Relaxed structures from a DFT study of interstitial O near the interface of amorphous HfO2 on monolayer WS2

They can include metastable forms and reference structures, such as a clean host or a free molecule. Learned potentials proposed many of the starting structures, and made any amorphous part.

A periodic cell (H8Hf46O97S32W16, charge -1, net moment 1 μB), relaxed in r2SCAN+rVV10:
199
Lattice="12.6808 0 0 0 10.9819 0 0 0 19.6542" pbc="T T T"
S 1.597 1.471 1.506
S 4.737 1.478 1.536
S 7.893 1.468 1.473
S 11.104 1.469 1.477
S 0.017 4.205 1.497
S 6.307 4.221 1.52
S 9.508 4.2 1.484
S 1.601 6.949 1.521
S 11.095 6.942 1.469
S 7.892 6.957 1.505
S 0.021 9.696 1.47
S 3.183 9.71 1.534
S 6.323 9.709 1.542
S 9.507 9.709 1.478
S 3.172 4.22 1.564
S 4.729 6.976 1.574
W 12.677 0.541 3.043
W 9.503 0.553 3.019
W 7.917 3.3 3.04
W 11.096 3.296 3.049
W 9.499 6.039 3.033
W 11.099 8.786 3.021
W 3.158 0.559 3.099
W 6.334 0.562 3.084
W 1.576 3.289 3.094
W 4.752 3.297 3.112
W 3.163 6.046 3.123
W 6.331 6.046 3.093
W 12.676 6.037 3.056
W 1.583 8.783 3.069
W 4.752 8.796 3.118
W 7.926 8.793 3.066
S 1.544 1.451 4.625
S 7.948 1.476 4.584
S 11.071 1.451 4.592
S 6.362 4.21 4.645
S 9.508 4.214 4.602
S 12.656 4.215 4.629
S 7.94 6.962 4.626
S 11.072 6.958 4.578
S 9.528 9.708 4.594
S 12.668 9.69 4.594
S 4.755 1.461 4.666
S 3.16 4.205 4.68
S 1.556 6.96 4.651
S 4.763 6.959 4.68
S 3.148 9.703 4.659
S 6.362 9.715 4.656
H 7.742 0.703 7.076
O 6.784 0.973 7.071
H 11.146 7.376 7.141
O 2.331 1.933 7.185
O 12.028 2.556 7.252
H 9.57 3.439 7.268
O 11.931 10.58 7.268
H 6.276 5.513 7.428
O 12.074 7.447 7.399
O 6.745 6.358 7.533
O 3.524 6.626 7.516
O 9.172 10.873 7.465
O 1.496 4.724 7.583
Hf 10.725 1.101 7.695
O 5.218 3.953 7.679
O 4.263 9.773 7.917
O 9.244 2.838 7.959
O 1.848 9.665 7.999
Hf 3.492 4.754 8.213
Hf 0.95 2.814 8.317
Hf 2.923 0.455 8.377
O 10.986 4.964 8.395
O 4.807 1.248 8.5
O 7.423 9.062 8.495
Hf 12.585 9.217 8.458
Hf 5.993 10.535 8.538
Hf 6.398 2.587 8.561
Hf 0.062 5.787 8.607
Hf 3.237 8.137 8.7
O 1.264 7.438 9.114
O 0.921 1.09 9.328
Hf 7.11 7.166 9.269
O 7.487 0.832 9.406
O 10.606 8.778 9.398
Hf 9.047 10.089 9.368
O 2.909 3.172 9.498
O 7.425 4.218 9.494
O 8.991 6.344 9.456
O 10.564 0.616 9.595
Hf 9.524 4.337 9.623
O 5.138 7.756 9.598
O 0.628 4.224 9.995
O 3.49 5.572 10.084
O 2.995 0.126 10.358
O 0.373 9.63 10.412
O 5.829 2.547 10.543
O 12.093 6.504 10.457
O 11.073 3.148 10.614
O 5.694 10.522 10.592
O 8.345 8.497 10.828
Hf 10.104 7.309 10.925
O 3.001 8.222 10.858
O 6.509 6.152 11.073
Hf 1.064 0.455 11.238
O 8.501 2.677 11.169
Hf 0.83 7.845 11.217
Hf 2.697 3.995 11.324
O 8.786 10.904 11.344
Hf 6.925 1.03 11.406
Hf 10.203 1.545 11.4
O 10.169 5.3 11.424
Hf 4.583 6.753 11.359
Hf 6.78 4.118 11.509
Hf 12.086 4.653 11.666
Hf 4.006 10.077 11.744
O 1.403 5.521 11.979
O 1.656 2.291 12.08
O 11.543 8.211 12.141
O 4.738 4.467 12.167
O 11.962 0.731 12.301
O 5.242 8.509 12.428
O 2.052 10.23 12.535
Hf 8.19 9.294 12.733
O 4.547 0.546 12.943
O 9.185 7.38 12.993
O 6.706 2.459 13.071
O 8.091 4.685 13.06
O 1.392 7.887 13.096
O 7.066 10.863 13.192
O 3.665 6.585 13.282
O 9.735 1.661 13.39
O 12.203 3.571 13.4
O 2.68 4.018 13.618
O 9.879 9.804 13.557
O 12.107 6.137 13.691
Hf 1.703 6.065 14.027
Hf 1.237 2.591 14.143
Hf 10.976 7.927 14.053
Hf 11.102 0.322 14.203
O 5.935 5.981 14.229
Hf 8.44 3.014 14.263
Hf 5.001 7.82 14.328
Hf 5.801 0.892 14.421
Hf 4.532 4.496 14.387
Hf 7.979 6.279 14.397
O 7.146 8.33 14.422
Hf 1.552 9.453 14.403
O 12.182 9.546 14.613
O 1.636 0.547 14.692
O 3.503 9.116 14.867
O 4.681 2.518 15.089
Hf 11.472 4.773 15.202
O 9.918 6.188 15.158
O 0.848 4.539 15.336
O 12.366 1.756 15.389
O 1.352 7.518 15.433
O 7.438 1.78 15.528
O 10.089 3.274 15.502
O 7.75 4.524 15.53
O 3.294 5.672 15.548
O 5.657 10.291 15.672
O 10.098 0.538 15.883
O 9.802 8.738 15.945
O 2.199 2.599 16.12
O 11.917 6.56 16.434
O 5.184 7.793 16.374
O 7.777 6.927 16.508
O 5.232 4.476 16.631
Hf 7.041 8.899 16.586
Hf 1.222 0.725 16.741
O 1.588 9.673 16.687
Hf 3.842 9.502 16.872
Hf 11.148 2.094 17.07
Hf 4.177 2.487 17.074
Hf 10.093 7.123 17.126
O 11.756 4.093 17.196
O 3.293 0.537 17.306
Hf 1.163 3.988 17.304
Hf 7.131 5.065 17.334
Hf 0.764 7.727 17.273
O 8.001 10.528 17.254
Hf 10.187 10.185 17.426
O 12.007 0.13 17.459
Hf 7.689 1.569 17.488
Hf 3.736 5.963 17.465
O 3.017 7.9 17.84
O 5.745 1.592 17.908
O 1.55 5.919 17.903
O 0.495 2.223 18.047
O 11.534 8.468 17.974
O 3.182 3.984 18.093
O 7.774 3.443 18.175
O 5.599 9.419 18.171
O 9.681 1.293 18.253
O 9.114 5.664 18.26
O 8.881 8.493 18.319
O 5.609 6.111 18.539
H 5.813 10.29 18.538
H 9.499 4.847 18.597
H 5.76 6.998 18.892
H 8.732 8.235 19.233

A periodic cell (H8Hf46O97S32W16, charge -2), relaxed in r2SCAN+rVV10:
199
Lattice="12.6808 0 0 0 10.9819 0 0 0 19.6542" pbc="T T T"
S 7.867 1.329 1.448
S 1.569 1.336 1.498
S 4.705 1.344 1.517
S 11.085 1.337 1.466
S 3.141 4.085 1.544
S 6.28 4.084 1.496
S 9.48 4.065 1.462
S 12.672 4.075 1.48
S 1.573 6.824 1.504
S 7.868 6.824 1.485
S 11.07 6.811 1.454
S 3.155 9.581 1.517
S 6.297 9.566 1.522
S 9.489 9.573 1.468
S 12.678 9.568 1.463
S 4.695 6.846 1.559
W 9.479 0.418 3.002
W 12.652 0.41 3.04
W 7.89 3.161 3.024
W 11.068 3.168 3.034
W 9.472 5.901 3.017
W 12.653 5.907 3.04
W 11.077 8.651 3.012
W 3.132 0.423 3.086
W 6.308 0.421 3.058
W 1.549 3.159 3.08
W 4.727 3.167 3.093
W 3.132 5.912 3.104
W 6.304 5.909 3.07
W 1.559 8.655 3.059
W 4.724 8.665 3.104
W 7.902 8.656 3.052
S 1.518 1.319 4.625
S 7.92 1.324 4.562
S 11.039 1.329 4.588
S 6.337 4.077 4.628
S 9.473 4.075 4.594
S 12.63 4.09 4.614
S 1.531 6.83 4.639
S 7.912 6.823 4.61
S 11.043 6.819 4.569
S 6.336 9.579 4.645
S 9.503 9.573 4.584
S 12.644 9.558 4.593
S 4.733 1.331 4.651
S 3.134 4.074 4.664
S 4.736 6.822 4.661
S 3.123 9.572 4.653
O 7.382 2.349 7.011
H 11.302 7.379 6.954
O 2.455 1.959 7.221
O 12.213 2.552 7.217
H 8.319 0.572 7.266
H 8.302 2.599 7.309
O 11.807 10.575 7.271
O 9.129 0.037 7.372
H 6.224 5.475 7.354
O 12.166 7.485 7.372
O 6.588 6.356 7.545
O 3.517 6.763 7.522
O 5.087 4.024 7.633
O 1.528 4.786 7.576
Hf 10.798 1.296 7.715
O 4.219 9.748 7.864
O 1.812 9.714 8.02
O 9.55 2.797 8.206
Hf 3.47 4.913 8.227
Hf 2.966 0.435 8.349
O 4.97 1.032 8.341
Hf 1.084 2.862 8.318
O 11.052 5.048 8.425
Hf 12.524 9.268 8.449
Hf 6.185 2.655 8.533
O 7.488 9.011 8.46
Hf 0.094 5.842 8.621
Hf 3.186 8.212 8.74
Hf 5.881 10.185 8.918
Hf 7.142 7.096 9.235
O 1.254 7.502 9.177
O 7.395 0.615 9.315
O 0.972 1.141 9.32
O 9 6.372 9.411
O 10.597 8.766 9.385
Hf 9.052 10.097 9.39
O 3.01 3.273 9.524
O 7.385 4.269 9.486
Hf 9.545 4.283 9.525
O 10.606 0.567 9.587
O 5.219 8.087 9.638
O 0.702 4.27 10.013
O 3.509 5.727 10.095
O 3.047 0.139 10.364
O 0.348 9.7 10.411
O 12.103 6.541 10.487
O 5.838 2.531 10.598
O 11.133 3.165 10.613
O 8.351 8.536 10.831
O 5.663 10.579 10.842
Hf 10.1 7.294 10.915
O 3.003 8.287 10.913
O 6.464 6.207 11.031
O 8.514 2.666 11.109
Hf 1.062 0.514 11.218
Hf 0.795 7.925 11.244
Hf 2.704 4.068 11.339
O 8.825 10.918 11.325
Hf 7.024 1.086 11.389
Hf 10.25 1.567 11.352
O 10.175 5.308 11.415
Hf 4.575 6.871 11.395
Hf 6.772 4.149 11.482
Hf 12.094 4.688 11.653
Hf 3.928 10.121 11.881
O 1.404 5.573 12.004
O 1.685 2.342 12.078
O 11.516 8.257 12.141
O 4.744 4.503 12.165
O 11.981 0.783 12.296
O 5.229 8.573 12.491
O 1.961 10.266 12.546
Hf 8.177 9.318 12.741
O 8.077 4.71 13.038
O 9.171 7.404 12.989
O 6.726 2.47 13.067
O 1.389 7.93 13.12
O 4.389 0.538 13.153
O 7.056 10.908 13.172
O 9.736 1.697 13.348
O 3.672 6.63 13.27
O 12.224 3.624 13.404
O 2.687 4.066 13.635
O 9.858 9.846 13.557
O 12.111 6.195 13.721
Hf 1.699 6.11 14.04
Hf 1.244 2.629 14.143
Hf 10.956 7.967 14.055
Hf 11.092 0.371 14.189
O 5.939 6.019 14.218
Hf 8.443 3.042 14.256
Hf 5.811 0.915 14.432
Hf 4.541 4.534 14.392
Hf 7.979 6.303 14.394
Hf 4.999 7.846 14.373
O 7.149 8.357 14.433
Hf 1.521 9.486 14.44
O 12.158 9.588 14.61
O 1.627 0.576 14.705
O 3.48 9.127 14.882
O 4.711 2.57 15.095
Hf 11.479 4.811 15.21
O 9.922 6.223 15.157
O 0.858 4.583 15.348
O 12.364 1.798 15.378
O 7.457 1.817 15.54
O 10.097 3.308 15.483
O 7.75 4.552 15.515
O 3.316 5.757 15.538
O 1.314 7.555 15.456
O 5.663 10.295 15.665
O 10.098 0.573 15.867
O 9.805 8.763 15.933
O 2.203 2.636 16.115
O 5.185 7.818 16.41
O 11.909 6.567 16.486
O 7.779 6.946 16.498
O 5.233 4.527 16.612
Hf 7.043 8.922 16.615
Hf 1.222 0.764 16.746
O 1.573 9.71 16.704
Hf 3.838 9.542 16.884
Hf 11.149 2.125 17.064
Hf 4.181 2.527 17.067
Hf 10.084 7.152 17.132
O 11.759 4.113 17.195
O 8.006 10.563 17.231
O 3.294 0.574 17.296
Hf 1.166 4.022 17.313
Hf 7.139 5.09 17.331
Hf 0.752 7.757 17.301
O 12.003 0.165 17.444
Hf 10.183 10.219 17.413
Hf 7.689 1.598 17.5
Hf 3.745 6.013 17.469
O 3.008 7.941 17.842
O 5.739 1.623 17.895
O 1.559 5.953 17.902
O 0.5 2.253 18.043
O 11.509 8.512 17.972
O 3.191 4.028 18.073
O 9.683 1.321 18.237
O 7.779 3.47 18.165
O 9.112 5.684 18.247
O 5.589 9.487 18.168
O 8.837 8.52 18.289
O 5.623 6.103 18.531
H 5.79 10.36 18.538
H 9.49 4.895 18.652
H 5.784 6.908 19.037
H 8.692 8.319 19.22

A periodic cell (H8Hf46O97S32W16, charge -1, net moment 1 μB), relaxed in r2SCAN+rVV10:
199
Lattice="12.6808 0 0 0 10.9819 0 0 0 19.6542" pbc="T T T"
S 1.563 1.33 1.524
S 4.701 1.336 1.544
S 7.864 1.322 1.473
S 11.077 1.331 1.492
S 6.275 4.078 1.518
S 9.474 4.06 1.486
S 12.667 4.069 1.505
S 1.568 6.816 1.53
S 7.864 6.817 1.51
S 11.065 6.806 1.482
S 3.149 9.571 1.546
S 9.482 9.565 1.498
S 12.67 9.56 1.491
S 3.136 4.078 1.567
S 4.693 6.834 1.58
S 6.292 9.558 1.55
W 9.473 0.412 3.029
W 7.882 3.155 3.046
W 9.467 5.894 3.04
W 11.07 8.645 3.04
W 3.126 0.418 3.112
W 6.303 0.416 3.083
W 12.645 0.405 3.064
W 1.544 3.152 3.104
W 4.722 3.161 3.115
W 11.061 3.163 3.056
W 3.128 5.905 3.128
W 6.298 5.902 3.093
W 12.646 5.9 3.064
W 1.551 8.646 3.084
W 7.896 8.648 3.078
W 4.718 8.653 3.128
S 1.515 1.315 4.644
S 7.912 1.325 4.579
S 11.037 1.325 4.606
S 6.333 4.068 4.646
S 9.468 4.069 4.614
S 12.624 4.082 4.634
S 7.907 6.814 4.631
S 11.039 6.811 4.59
S 9.497 9.568 4.608
S 12.637 9.553 4.614
S 4.727 1.326 4.67
S 3.13 4.066 4.683
S 1.526 6.82 4.66
S 4.732 6.812 4.682
S 3.119 9.562 4.672
S 6.33 9.57 4.666
O 7.392 2.345 6.979
H 11.235 7.373 7.048
O 2.453 1.956 7.197
O 12.218 2.551 7.197
H 8.332 0.586 7.276
H 8.315 2.6 7.278
O 11.809 10.574 7.252
O 9.142 0.047 7.363
H 6.234 5.47 7.367
O 12.139 7.484 7.367
O 6.6 6.356 7.526
O 3.522 6.76 7.506
O 5.097 4.016 7.628
O 1.534 4.787 7.56
Hf 10.812 1.294 7.734
O 4.221 9.751 7.849
O 1.814 9.716 7.998
O 9.547 2.799 8.181
Hf 3.477 4.909 8.222
Hf 2.968 0.436 8.34
O 4.972 1.037 8.324
Hf 1.086 2.866 8.312
O 11.05 5.051 8.403
O 7.492 9.017 8.447
Hf 12.527 9.268 8.442
Hf 6.202 2.647 8.529
Hf 0.096 5.84 8.615
Hf 3.188 8.212 8.726
Hf 5.882 10.189 8.908
Hf 7.145 7.1 9.226
O 1.253 7.507 9.155
O 7.396 0.626 9.299
O 0.965 1.14 9.304
O 9.002 6.373 9.401
O 10.598 8.767 9.372
Hf 9.053 10.094 9.389
O 3.003 3.267 9.507
O 7.391 4.265 9.471
Hf 9.548 4.286 9.513
O 10.613 0.56 9.593
O 5.221 8.089 9.622
O 0.695 4.27 9.993
O 3.514 5.722 10.084
O 3.045 0.14 10.351
O 0.35 9.7 10.399
O 12.107 6.54 10.477
O 5.837 2.535 10.586
O 11.132 3.161 10.596
O 8.353 8.537 10.82
O 5.665 10.582 10.83
Hf 10.103 7.293 10.91
O 3.003 8.286 10.896
O 6.465 6.206 11.016
O 8.513 2.667 11.102
Hf 1.059 0.515 11.21
Hf 0.798 7.926 11.234
Hf 2.714 4.064 11.335
O 8.821 10.921 11.318
Hf 7.023 1.089 11.387
Hf 10.248 1.569 11.355
O 10.177 5.304 11.401
Hf 4.576 6.875 11.386
Hf 6.775 4.151 11.475
Hf 12.096 4.684 11.644
Hf 3.929 10.125 11.873
O 1.409 5.564 11.991
O 1.684 2.344 12.065
O 11.518 8.258 12.131
O 4.747 4.502 12.157
O 11.982 0.784 12.294
O 5.227 8.574 12.482
O 1.962 10.268 12.535
Hf 8.179 9.319 12.735
O 8.077 4.713 13.034
O 9.173 7.404 12.98
O 4.392 0.544 13.141
O 6.727 2.473 13.059
O 1.391 7.929 13.109
O 7.056 10.909 13.166
O 9.735 1.699 13.347
O 3.674 6.628 13.261
O 12.224 3.621 13.395
O 2.691 4.062 13.626
O 9.859 9.847 13.553
O 12.112 6.193 13.707
Hf 1.702 6.108 14.029
Hf 10.961 7.967 14.046
Hf 1.246 2.628 14.136
Hf 11.093 0.371 14.189
O 5.94 6.019 14.216
Hf 8.445 3.046 14.255
Hf 5.811 0.919 14.425
Hf 4.543 4.532 14.385
Hf 7.981 6.306 14.39
Hf 5 7.845 14.365
O 7.149 8.36 14.426
Hf 1.525 9.487 14.43
O 12.16 9.587 14.607
O 1.629 0.577 14.699
O 3.486 9.133 14.873
O 4.717 2.574 15.097
Hf 11.481 4.814 15.2
O 9.923 6.228 15.151
O 0.859 4.583 15.337
O 12.368 1.799 15.377
O 1.326 7.555 15.445
O 7.457 1.821 15.536
O 10.099 3.312 15.48
O 7.753 4.557 15.518
O 3.319 5.751 15.533
O 5.668 10.306 15.668
O 10.099 0.579 15.868
O 9.799 8.772 15.937
O 2.208 2.638 16.111
O 5.189 7.824 16.403
O 11.911 6.578 16.468
O 7.781 6.954 16.499
O 5.236 4.531 16.625
Hf 7.05 8.932 16.602
Hf 1.226 0.766 16.741
O 1.579 9.711 16.696
Hf 3.842 9.544 16.877
Hf 11.153 2.13 17.061
Hf 4.185 2.528 17.069
Hf 10.086 7.156 17.125
O 11.762 4.12 17.19
O 8.008 10.57 17.244
O 3.297 0.576 17.299
Hf 1.17 4.025 17.303
Hf 7.136 5.1 17.329
Hf 0.756 7.759 17.288
O 12.006 0.17 17.447
Hf 10.187 10.223 17.412
Hf 7.694 1.608 17.493
Hf 3.747 6.012 17.463
O 3.015 7.944 17.843
O 5.745 1.628 17.905
O 1.559 5.956 17.901
O 0.505 2.259 18.043
O 11.516 8.511 17.974
O 3.192 4.029 18.081
O 9.687 1.332 18.244
O 7.776 3.481 18.174
O 5.596 9.484 18.172
O 9.117 5.695 18.259
O 8.85 8.524 18.3
O 5.623 6.135 18.542
H 5.801 10.366 18.521
H 9.497 4.883 18.613
H 5.782 7.002 18.937
H 8.704 8.294 19.222

A periodic cell (H8Hf46O97S32W16, charge -2), relaxed in r2SCAN+rVV10:
199
Lattice="12.6808 0 0 0 10.9819 0 0 0 19.6542" pbc="T T T"
S 7.914 1.317 1.438
S 11.136 1.325 1.449
S 11.12 6.798 1.445
S 1.622 1.324 1.486
S 4.755 1.333 1.513
S 0.044 4.064 1.469
S 3.195 4.074 1.541
S 6.327 4.075 1.494
S 9.529 4.055 1.45
S 1.626 6.81 1.499
S 7.913 6.812 1.483
S 0.048 9.551 1.451
S 3.208 9.567 1.512
S 6.346 9.552 1.519
S 9.536 9.557 1.458
S 4.746 6.834 1.562
W 0.021 0.396 3.023
W 9.532 0.405 2.987
W 7.941 3.15 3.013
W 11.118 3.154 3.02
W 0.022 5.894 3.031
W 9.522 5.889 3.009
W 7.952 8.644 3.049
W 11.126 8.639 3.002
W 3.182 0.411 3.079
W 6.356 0.408 3.051
W 1.599 3.146 3.071
W 4.776 3.154 3.091
W 3.182 5.9 3.104
W 6.354 5.897 3.072
W 1.609 8.641 3.051
W 4.774 8.653 3.104
S 7.977 1.312 4.544
S 1.563 1.305 4.613
S 4.781 1.316 4.647
S 11.092 1.314 4.571
S 6.39 4.061 4.625
S 9.527 4.062 4.582
S 12.678 4.075 4.604
S 1.577 6.818 4.634
S 7.965 6.811 4.608
S 11.093 6.808 4.559
S 0.011 9.547 4.58
S 3.17 9.561 4.648
S 6.387 9.569 4.642
S 9.555 9.566 4.578
S 3.18 4.059 4.662
S 4.785 6.811 4.663
H 11.274 7.36 6.986
H 7.83 1.297 7.115
O 7.364 2.161 7.057
O 2.43 1.953 7.214
O 12.173 2.576 7.225
O 11.958 10.593 7.251
O 9.192 0.05 7.442
H 6.235 5.495 7.39
O 12.149 7.467 7.379
O 3.524 6.756 7.514
O 5.12 4.021 7.634
O 1.528 4.788 7.583
O 6.594 6.377 7.578
Hf 10.818 1.185 7.678
H 8.667 2.725 7.691
O 4.215 9.751 7.868
O 1.821 9.691 8.033
O 9.543 2.859 8.151
Hf 3.48 4.904 8.216
Hf 1.056 2.862 8.299
Hf 2.933 0.431 8.355
O 4.92 1.048 8.382
O 11.041 5.054 8.454
O 7.448 9.049 8.452
Hf 12.533 9.241 8.462
Hf 6.163 2.638 8.579
Hf 0.095 5.839 8.633
Hf 3.194 8.201 8.742
Hf 5.853 10.213 8.936
O 1.254 7.498 9.171
O 7.346 0.671 9.33
O 0.985 1.151 9.327
Hf 7.132 7.157 9.258
Hf 9.034 10.187 9.268
O 8.985 6.39 9.421
O 10.579 8.805 9.364
O 3.012 3.283 9.517
O 7.401 4.235 9.48
O 10.647 0.617 9.586
Hf 9.541 4.362 9.587
O 5.206 8.102 9.656
O 0.696 4.27 10.03
O 3.502 5.737 10.077
O 3.039 0.125 10.372
O 0.351 9.697 10.413
O 12.099 6.563 10.483
O 5.807 2.544 10.617
O 11.098 3.205 10.63
O 8.315 8.534 10.832
Hf 10.09 7.366 10.902
O 2.99 8.278 10.924
O 5.66 10.587 10.869
O 6.454 6.202 11.018
O 8.503 2.684 11.128
Hf 1.056 0.515 11.223
Hf 2.678 4.071 11.324
Hf 0.804 7.924 11.252
O 8.814 10.946 11.298
Hf 7.021 1.098 11.408
Hf 10.241 1.577 11.357
O 10.164 5.361 11.416
Hf 4.562 6.859 11.405
Hf 6.76 4.158 11.488
Hf 12.081 4.72 11.669
Hf 3.92 10.117 11.89
O 1.398 5.597 12
O 1.685 2.343 12.08
O 11.516 8.274 12.14
O 4.728 4.531 12.16
O 11.976 0.798 12.299
O 5.221 8.567 12.491
O 1.952 10.27 12.555
Hf 8.169 9.338 12.721
O 8.07 4.726 13.034
O 9.166 7.431 12.992
O 6.707 2.494 13.075
O 1.376 7.938 13.133
O 4.381 0.533 13.166
O 7.061 10.93 13.186
O 3.661 6.637 13.284
O 9.731 1.711 13.354
O 12.22 3.635 13.403
O 9.855 9.863 13.543
O 2.674 4.078 13.632
O 12.097 6.199 13.711
Hf 1.692 6.117 14.045
Hf 1.238 2.637 14.145
Hf 10.945 7.982 14.052
Hf 11.084 0.381 14.19
O 5.931 6.028 14.216
Hf 8.435 3.056 14.257
Hf 5.8 0.926 14.441
Hf 4.529 4.545 14.391
Hf 7.973 6.322 14.39
Hf 4.994 7.855 14.377
O 7.138 8.372 14.431
Hf 1.513 9.495 14.448
O 12.149 9.599 14.616
O 1.619 0.585 14.711
O 3.474 9.136 14.886
O 4.697 2.581 15.096
Hf 11.47 4.823 15.213
O 9.915 6.236 15.153
O 12.357 1.811 15.38
O 0.848 4.594 15.351
O 7.45 1.833 15.542
O 10.089 3.322 15.485
O 7.744 4.567 15.512
O 3.305 5.758 15.545
O 1.309 7.562 15.464
O 5.654 10.308 15.674
O 10.091 0.586 15.868
O 9.792 8.778 15.93
O 2.194 2.648 16.118
O 5.18 7.829 16.413
O 11.899 6.58 16.485
O 7.773 6.958 16.494
O 5.226 4.536 16.614
Hf 7.04 8.934 16.613
O 1.566 9.719 16.71
Hf 1.216 0.775 16.751
Hf 3.833 9.552 16.888
Hf 11.143 2.136 17.066
Hf 4.173 2.54 17.07
Hf 10.073 7.166 17.128
O 11.751 4.125 17.198
O 7.999 10.577 17.232
O 3.287 0.584 17.299
Hf 1.157 4.033 17.316
Hf 7.133 5.101 17.327
Hf 0.743 7.767 17.306
O 11.996 0.176 17.445
Hf 10.175 10.232 17.414
Hf 7.683 1.611 17.501
Hf 3.738 6.021 17.473
O 3.003 7.95 17.846
O 5.733 1.638 17.895
O 1.548 5.964 17.907
O 0.492 2.264 18.046
O 11.496 8.524 17.971
O 3.182 4.04 18.078
O 9.678 1.331 18.239
O 7.777 3.483 18.163
O 9.106 5.697 18.244
O 5.585 9.493 18.173
O 8.821 8.531 18.286
O 5.62 6.116 18.528
H 5.788 10.364 18.546
H 9.485 4.907 18.647
H 5.781 6.93 19.019
H 8.674 8.327 19.215
